Within HSE, the zirconium-oxygen pair (Zr(La)–O(i)) in hexagonal La2O3 [P-3m1] (charge 0, spin 1/2, about Cs symmetry, nucleus: Zr with 5 O at 2.01 to 2.13 Å, part of the defect, 3.33 Å from the atom with the most spin) (remark: this charge is never the stable one; the isotropic part lacks core polarization) is found to have a ⁹¹Zr dipolar hyperfine term T (A∥ = a_iso + 2T) of -2.24 MHz.
Within HSE, the germanium-oxygen pair (Ge(Zr)–O(i)) in monoclinic ZrO2 [P2_1/c] (charge +1, spin 1/2, about C1 symmetry, nucleus: Zr with 8 O at 2.07 to 2.83 Å, 2.21 Å from the atom with the most spin) (remark: the isotropic part lacks core polarization) is found to have a ⁹¹Zr dipolar hyperfine term T (A∥ = a_iso + 2T) of -1.30 MHz.
Within HSE, Pt on Hf's site in HfZrO4 [Pc] (polar orthorhombic phase, Hf and Zr in alternate (001) planes, charge -1, spin 1/2, about C1 symmetry, nucleus: Zr with 7 O at 2.03 to 2.28 Å, 3.22 Å from the atom with the most spin) (remark: hardly checked against measurements for such a metal; the isotropic part lacks core polarization) is found to have a ⁹¹Zr dipolar hyperfine term T (A∥ = a_iso + 2T) of 0.18 MHz.
Within PBEsol on HSE06 geometries, fluorine at the oxygen position in ZrSiO4 [I4_1/amd] (charge 0, spin 1/2, about Cs symmetry, nucleus: Zr with 7 O at 2.12 to 2.34 Å, with the most spin) (remark: hardly checked against measurements for such a metal; this charge is never the stable one; the orbital term is left out, and may be large; the isotropic part lacks core polarization) is found to have a ⁹¹Zr dipolar hyperfine term T (A∥ = a_iso + 2T) of 18.1 MHz.